We ran r²SCAN molecular dynamics on the recoil ejection of OH from the surface of rearranged form of amorphous HfO2 with F, then modified (added HF: 0.8 per nm²) (kick along the outward normal to the group OH as a whole, which has 2 O-Hf bonds to the surface and whose O lies 2.52 Å below the highest atom, 1.19 nm² cell at 0 K, one trajectory after a recoil of 11.13 eV) (remark: a learned potential made the glass) and found that its normal kinetic energy of OH at 4.75 fs is 10.49 eV, its normal kinetic energy of OH at 9.24 fs is 9.09 eV, its normal kinetic energy of OH at 15.04 fs is 6.56 eV, its normal kinetic energy of OH at 21.6 fs is 4.08 eV, its normal kinetic energy of OH at 29.87 fs is 2.57 eV and its normal kinetic energy of OH at 40.35 fs is 1.81 eV.